Task: estimate the LDA result for orthorhombic Mg3FeF8 (Cmmm, no. 65) (+1.8% [010]/[100] shear strain).
Answer: total magnetic moment per atom 0.33 μ_B/atom

Q: What does PET-OMat-S+D3(BJ) (machine-learned potential) give for orthorhombic SnGa2O4 (Ama2, no. 40)?
A: The atomic volume is 15.1 Å³ per atom.

Q: What does LDA give for CuAlBr4 (C2/m) (remark: doubtful)?
A: The mh* (harmonic average over directions) is 1.594 m_0.

Q: What does PBE give for orthorhombic SnPbSi2O8 (Pmmm, no. 47)?
A: The mh* (harmonic average over directions) is 1.496 m_0.